Simulation summary

At the SCAN level, γ′-AlCo$_3$ (under biaxial strain of +1.5% in the (001) plane) shows a density of states within about 0.2 eV of the Fermi energy of 0.417 states/eV per atom, an average Fermi velocity of 3.241 10⁵ m/s, a spin polarisation in the vicinity of the Fermi level of -18.81 %, a largest atomic spin magnetic moment of 1.535 μ_B, a strain energy of 2.718 meV per atom and an average in-plane stress (σ$_{xx}$ + σ$_{yy}$)/2 (tensile > 0) of 2.431 GPa.
According to DFT-PBEsol, VZnGa (space group P63/mmc) (at 1.5 GPa) has a density of states within about 0.2 eV of the Fermi energy of 0.619 states/eV per atom, a spin polarisation in the vicinity of the Fermi level of 43.63 %, a largest atomic spin magnetic moment of 0.933 μ_B, a magnetocrystalline anisotropy energy (positive for an easy axis) of -0.067 meV per atom, a magnetocrystalline anisotropy constant K (K > 0 for an easy axis) of -0.779 MJ/m³ and an orbital magnetic moment of the most magnetic element of -0.014 μ_B.
According to DFT (LDA), Zr$_4$N$_3$ (space group No. 12) has a density of states within about 0.2 eV of the Fermi energy of 0.380 states/eV per atom.
According to DFT-r2SCAN, Sr2NiAuAl4 (space group Amm2) (-3% biaxial strain in the (001) plane) has a density of states within about 0.2 eV of the Fermi energy of 0.448 states/eV per atom and an average in-plane stress (σ$_{xx}$ + σ$_{yy}$)/2 (tensile > 0) of -5.029 GPa.
According to rVV10, WSnS$_4$ (space group No. 8) (in the unit cell of WSnSe$_4$) has a density of states within about 0.2 eV of the Fermi energy of 0.382 states/eV per atom.
At the optB86b-vdW level, FeRh2In3 (space group P4/mmm) (remark: not the ground state) shows a density of states within about 0.2 eV of the Fermi energy of 0.704 states/eV per atom, a spin polarisation in the vicinity of the Fermi level of -40.90 % and a largest atomic spin magnetic moment of 2.193 μ_B.
According to MS-B86bl, PtCd$_4$ (space group No. 68) (in the unit cell of PtSn$_4$) has a density of states within about 0.2 eV of the Fermi energy of 0.382 states/eV per atom.
At the SCAN level, PbGeSi (space group No. 164) (under biaxial strain of +2.4% in the (0001) plane) shows a density of states within about 0.2 eV of the Fermi energy of 0.480 states/eV per atom.
According to vdW-DF3-opt2, Zn$_3$SnS$_4$ (space group No. 221) has a density of states within about 0.2 eV of the Fermi energy of 0.180 states/eV per atom.
According to DFT (LDA), Co$_2$Ag$_3$Al$_3$ (space group No. 123) (at a pressure of 10 GPa) has a density of states within about 0.2 eV of the Fermi energy of 0.533 states/eV per atom, a spin polarisation in the vicinity of the Fermi level of 2.26 % and a largest atomic spin magnetic moment of 0.130 μ_B.
According to DFT-PBEsol, Zr2ZnO (space group Cmcm) has a density of states within about 0.2 eV of the Fermi energy of 0.470 states/eV per atom.
At the DFT-PBEsol level, TiNb$_4$Pt$_3$ (space group No. 65) shows a density of states within about 0.2 eV of the Fermi energy of 0.846 states/eV per atom.